ZrHfSc (space group #107)
functional: r2SCAN
interband ε2 at 3 eV: 12
interband ε2 at 5 eV: 7.1

Zn₁₆AgSc₂ (space group #160)
functional: r2SCAN
interband ε2 at 3 eV: 24
interband ε2 at 5 eV: 5.0

AlCuPdMg (space group #216)
functional: r2SCAN
interband ε2 at 0.5 eV: 34
interband ε2 at 0.75 eV: 9.9
interband ε2 at 1 eV: 4.0
interband ε2 at 1.25 eV: 1.9
interband ε2 at 1.5 eV: 1.2
interband ε2 at 2 eV: 2.6

NbCr4Sn (space group F-43m)
functional: r2SCAN
interband ε2 at 0.5 eV: 16
interband ε2 at 0.75 eV: 24
interband ε2 at 1 eV: 44
interband ε2 at 1.25 eV: 57
interband ε2 at 1.5 eV: 55
interband ε2 at 2 eV: 33

Mg7Zr (space group P-6m2)
functional: r2SCAN
interband ε2 at 3 eV: 10
interband ε2 at 5 eV: 2.1

In₃IrRhZr₃ (space group #174)
functional: r2SCAN
interband ε2 at 0.5 eV: 45
interband ε2 at 0.75 eV: 46
interband ε2 at 1 eV: 46
interband ε2 at 1.25 eV: 36
interband ε2 at 1.5 eV: 31
interband ε2 at 2 eV: 25

Zn₇Sc₂ (space group #63)
functional: r2SCAN
interband ε2 at 3 eV: 12
interband ε2 at 5 eV: 10

AlCu₆Hf (space group #25)
functional: r2SCAN
interband ε2 at 3 eV: 16
interband ε2 at 5 eV: 8.3

AuHo (space group #221)
functional: r2SCAN
interband ε2 at 3 eV: 6.7
interband ε2 at 5 eV: 6.8

Ag₂Mg₇Sr₃ (space group #166)
functional: r2SCAN
interband ε2 at 0.5 eV: 93
interband ε2 at 0.75 eV: 47
interband ε2 at 1 eV: 35
interband ε2 at 1.25 eV: 17
interband ε2 at 1.5 eV: 11
interband ε2 at 2 eV: 6.0

Ba₂Ge₂Si (space group #12)
functional: r2SCAN
interband ε2 at 0.5 eV: 36
interband ε2 at 0.75 eV: 25
interband ε2 at 1 eV: 19
interband ε2 at 1.25 eV: 13
interband ε2 at 1.5 eV: 12
interband ε2 at 2 eV: 12

SmRh3Si2 (space group P6/mmm)
functional: r2SCAN
interband ε2 at 0.5 eV: 25
interband ε2 at 0.75 eV: 26
interband ε2 at 1 eV: 44
interband ε2 at 1.25 eV: 27
interband ε2 at 1.5 eV: 18
interband ε2 at 2 eV: 17

Ga₃Pt₂Sc₂Ge (space group #8)
functional: r2SCAN
interband ε2 at 3 eV: 16
interband ε2 at 5 eV: 9.5

Tm2ReC2 (space group Pnma)
functional: r2SCAN
interband ε2 at 0.5 eV: 23
interband ε2 at 0.75 eV: 18
interband ε2 at 1 eV: 15
interband ε2 at 1.25 eV: 14
interband ε2 at 1.5 eV: 18
interband ε2 at 2 eV: 14

Ir₂MgSc (space group #225)
functional: r2SCAN
interband ε2 at 0.5 eV: 16
interband ε2 at 0.75 eV: 9.7
interband ε2 at 1 eV: 9.8
interband ε2 at 1.25 eV: 10
interband ε2 at 1.5 eV: 17
interband ε2 at 2 eV: 14

Mo3OsBe8 (space group P3m1)
functional: r2SCAN
interband ε2 at 0.5 eV: 68
interband ε2 at 0.75 eV: 56
interband ε2 at 1 eV: 42
interband ε2 at 1.25 eV: 39
interband ε2 at 1.5 eV: 27
interband ε2 at 2 eV: 27